When Sn_Ga with added H near the a-HfO2/a-InGa3Zn2O8 interface (z = 1.4 Å into amorphous InGa3Zn2O8, with z = 0 at interface 1) is calculated with TASK (remark: one site in one model; one charge is only metastable; the passivant doesn't stay bonded at the defect; includes a wider rearrangement of the stack; the same calculation in HSE06 missed its lab check), the transition level above valence band of amorphous InGa3Zn2O8 (+2/+1) is 4.55 eV.
When V_O+NH near the interface of amorphous Al2O3 on amorphous InGa3Zn2O8 (z = 0.7 Å into amorphous Al2O3, with z = 0 at interface 1) is calculated with HSE06 hybrid DFT (remark: one site in one model; includes a wider rearrangement of the stack; this method missed its lab check), the transition level above valence band of amorphous InGa3Zn2O8 (+2/0) is 1.41 eV.